{"compound": "Ni(111) substrate under thermal ALD of Ni (Ni(dmap)2 dose, then O₃)", "system": "doses: 10 Pa for 2 s then 100 Pa for 10 s, with 5 s purges, dmap: 1-dimethylamino-2-propoxide", "method": "a mean-field microkinetic model on optB88-vdW//rev-vdW-DF2 (worse than guessing on published processes)", "remark": "this model missed its lab check; the growth of metal is probably false, as such processes give oxides; the model has no sink for the precursor's carbon, so any that stays limits growth; saturation is unsure, as dense layers rebuild the surface; unlimited, CVD-like growth from an endless supply of gas, with solid C favoured", "net Ni GPC at 300 °C [atoms/nm²]": 51, "net Ni GPC at 400 °C [atoms/nm²]": 87}
{"compound": "thermal ALD of NiSi on Ni/Si-terminated NiSi(010) (axes b < a < c) from Ni(iPr-amd)2, then SiH3N(CH3)2", "system": "doses: 10 Pa for 2 s then 100 Pa for 10 s, with 5 s purges, iPr-amd: N,N'-diisopropylacetamidinate", "method": "a mean-field microkinetic model on RPBE//rev-vdW-DF2 (worse than guessing on published processes)", "remark": "this model missed its lab check; may include a sideways shift of the top layer, which this method favours; growth from the precursor alone may be false; the precursor already loosens a ligand as it lands; the model has no sink for the precursor's carbon, so any that stays limits growth; no growth of NiSi; that may be false, as this functional puts deposition too far uphill", "net Ni GPC at 200 °C [atoms/nm²]": 0.00, "net Si GPC at 200 °C [atoms/nm²]": 0.00, "net Ni GPC at 300 °C [atoms/nm²]": 0.00, "net Si GPC at 300 °C [atoms/nm²]": 0.00, "net Ni GPC at 400 °C [atoms/nm²]": 0.00, "net Si GPC at 400 °C [atoms/nm²]": 0.00}